DFT results

SrCa3Ag4 [Pmm2], neutral Ag vacancy (next to 2 Ag, 5 Ca and 2 Sr), 32-atom cell, from the pure elements by r2SCAN+SOC (remark: doubtful: it includes the strain energy of another functional's geometry) → E_f 0.79 eV
Nb6VPt [I4/mmm], neutral Nb antisite on the Pt site, 32-atom cell, from the pure elements by HSE06 (remark: doubtful: it includes the strain energy of another functional's geometry) → E_f 1.44 eV
La3Si2N3O4 [I-4m2], neutral interstitial H atom, 48-atom cell, from the pure elements by HSE06 (remark: doubtful: it includes the strain energy of another functional's geometry) → E_f 1.66 eV
Sc4RuIr3 [I4/mmm], neutral Ru-on-Ir antisite (site 2 of 2), 32-atom cell, from the pure elements by r2SCAN+D3(BJ)-ATM+SOC (remark: doubtful: it includes the strain energy of another functional's geometry) → E_f 0.99 eV
In2GaBSb4 [Pmm2], neutral Ga antisite on the In site, 32-atom cell, from the pure elements by HSE06 (remark: doubtful: it includes the strain energy of another functional's geometry) → E_f -0.18 eV
Zr2Fe3Ge [P63/mmc], neutral vacant Zr site, 36-atom cell, from the pure elements by HSE06 (remark: doubtful: it includes the strain energy of another functional's geometry) → E_f 2.36 eV
LaNi3GaB [P-31m], neutral Ni-on-B antisite, 36-atom cell, from the pure elements by HSE06 (remark: doubtful: it includes the strain energy of another functional's geometry) → E_f 2.08 eV
Fe6GaGe [P-6m2], neutral vacant Fe site (site 2 of 2), 24-atom cell, from the pure elements by r²SCAN (remark: doubtful: it includes the strain energy of another functional's geometry) → E_f 1.00 eV
Ca3Mg2Al [P2/m], neutral Mg-on-Al antisite, 48-atom cell, from the pure elements by r²SCAN → E_f 0.29 eV
Y3Cu2Ga7 [C2/m], neutral vacant Ga site (7-fold site), 36-atom cell, from the pure elements by PET-MAD-S 1.6 (machine-learned potential) → E_f 1.08 eV
Cd2Zn2SSe3 [Amm2], neutral vacant Zn site (next to 4 Se), 32-atom cell, from the pure elements by BEEF-vdW (remark: doubtful: it includes the strain energy of another functional's geometry) → E_f 2.95 eV
PdZn3 [C2/m], neutral vacant Zn site (site 3 of 3), 32-atom cell, Pd-rich by WC (remark: doubtful: it includes the strain energy of another functional's geometry) → E_f 0.84 eV
Ga2Al3P3Sb2 [Imm2], neutral P-on-Ga antisite, 30-atom cell, from the pure elements by r²SCAN → E_f 2.56 eV
Mn5FeGe3 [P63/mcm], neutral vacant Fe site, 36-atom cell, from the pure elements by LDA (remark: doubtful: it includes the strain energy of another functional's geometry) → E_f 0.79 eV
Al5AsSb4 [I-4], neutral Al-on-Sb antisite, 40-atom cell, from the pure elements by HSE06 (remark: doubtful: it includes the strain energy of another functional's geometry) → E_f 3.07 eV
Sr3Rh2Cu [R-3c], neutral Cu vacancy, 24-atom cell, from the pure elements by r2SCAN+rVV10 → E_f 0.69 eV
Ta3W13 [Amm2], neutral vacant Ta site (next to 1 Ta and 7 W), 32-atom cell, Ta-rich by r2SCAN+SOC (remark: doubtful: it includes the strain energy of another functional's geometry) → E_f 4.81 eV
ZrSn4S4Se6 [P3m1], neutral Se vacancy (site 5 of 6), 45-atom cell, from the pure elements by r2SCAN+rVV10 → E_f 3.28 eV
Al4PAs3 [Pm], neutral vacant As site (site 3 of 3), 32-atom cell, from the pure elements by r²SCAN → E_f 4.56 eV
LaAlGeO5 [C2/c], neutral vacant La site, 32-atom cell, from the pure elements by r²SCAN → E_f 13.40 eV
Ba3MgTaNbO9 [P3m1], neutral Ba self-interstitial, 30-atom cell, from the pure elements by PET-OMat-S (machine-learned potential) → E_f 7.93 eV
TiVN [P3m1], neutral vacant N site, 27-atom cell, from the pure elements by r2SCAN+rVV10 → E_f 4.50 eV
CsH2N [P1], neutral H interstitial, 52-atom cell, from the pure elements by HSE06 (remark: doubtful: it includes the strain energy of another functional's geometry) → E_f 0.69 eV
CsKSiH6 [F-43m], neutral K self-interstitial, 72-atom cell, from the pure elements by r²SCAN (remark: doubtful) → E_f 0.85 eV
Fe4CoGe2 [R-3m], neutral vacant Ge site, 28-atom cell, from the pure elements by HSE06 (remark: doubtful: it includes the strain energy of another functional's geometry) → E_f 0.65 eV
IrPt2CuAl8 [C222], neutral vacant Pt site (next to 8 Al and 2 Cu), 36-atom cell, from the pure elements by PET-OMat-S (machine-learned potential) → E_f 2.46 eV
HfTi2NbN4 [P4mm], neutral Ti vacancy (site 1 of 2), 32-atom cell, from the pure elements by HSE06 (remark: doubtful: it includes the strain energy of another functional's geometry) → E_f 2.57 eV
Zr2TiMo3N6 [P312], neutral vacant Zr site (site 2 of 2), 36-atom cell, from the pure elements by GGA-PBEsol → E_f 3.31 eV
TiVCSi [Pmm2], neutral vacant Ti site (4-fold site), 32-atom cell, from the pure elements by HSE06 (remark: doubtful: it includes the strain energy of another functional's geometry) → E_f 3.74 eV
VSnS4 [P21/c], neutral vacant S site (next to 1 S and 1 V), 24-atom cell, from the pure elements by GGA-PBEsol → E_f 0.15 eV
BaCa6Mg2 [P4/mmm], neutral vacant Mg site, 36-atom cell, from the pure elements by GGA-PBEsol → E_f 0.28 eV
TaWGeSi3 [P4mm], neutral Si antisite on the Ge site, 24-atom cell, from the pure elements by optB88-vdW (remark: doubtful: it includes the strain energy of another functional's geometry) → E_f -0.54 eV